Formula & Space group & Case & experiment & Method & Result \\
\hline
(110) zincblende ZnSe surface & No. 216 & 10.0 Å thick film & ionisation energy = 6.82 eV ((110) face, photothreshold) & DFT-PBEsol & valence band maximum below the vacuum level 5.66 eV \\
(100) tetragonal ordered In₀.₇₅Ga₀.₂₅Te surface & No. 121 & 8.2 Å thick film & - & DFT (LDA) & γ_surf 0.27 J/m2 \\
(100) tetragonal ordered SrZr₀.₅Ti₀.₅O₃ surface & No. 87 & 11.2 Å thick film & - & SevenNet-l3i5 (machine-learned potential) & γ_surf 0.92 J/m2 \\
BaCaSi4 & P2/m & Y substituting for Ba, 1 in 4 & - & PET-OMat-S (machine-learned potential) & substitution energy E_sub -0.02 eV \\